We ran LAK on r2SCAN geometries on a Zn atom (bonded to 4 O; 3.68 Å from the defect) at interstitial H (charge -1; as a hydroxyl; nearest metals Zn at 2.2 Å, Ga at 2.4 Å, Ga at 2.6 Å, In at 2.7 Å and Ga at 3.1 Å) in amorphous InGaZnO4 (remark: such values missed their lab check; a learned potential made the glass; the structure isn't a minimum in HSE06; metals trap two of the electrons, and in HSE06 such forms are almost never as stable as charge +1; includes a lasting rearrangement of the glass) and found that its nuclear quadrupole coupling constant C_Q of ⁶⁷Zn is -12.8 MHz.
We ran r2SCAN+rVV10 on TiI4 adsorbed on α-cristobalite SiO2(101) with 2.4 OSiMe3 and 2.4 OH per nm² (coverage 0.61 per nm², intact) (remark: distant slab atoms move, so it may depend on the cell's size; one of several forms of this termination) and found that its energy cost of deforming the surface to its adsorbed geometry is 0.05 eV, its adsorbate deformation energy is 0.00 eV, its interaction energy between the deformed adsorbate and the deformed surface is -0.59 eV, its non-local van der Waals contribution to the adsorption energy is -0.48 eV, its ΔZPE of adsorption is 0.01 eV and its highest-frequency harmonic mode of the adsorbate is 332 1/cm.